{"formula": "bare Cu(111) slab", "case": "N atom (bonded to 3 C and Al) of intact adsorbed AlH3(NEtMe2), surface coverage 1.14 nm⁻²", "xc": "PBEsol ΔSCF on r²SCAN+rVV10 geometries", "remark": "not checked against measurements; at best metastable, as a reacted form is lower; the hole is probably overscreened in this small cell", "core-level N 1s binding-energy shift (relative to N bonded to 3 C and Al in gaseous AlH3(NEtMe2), after adding the adsorbate-free surface's work function) [eV]": -0.27}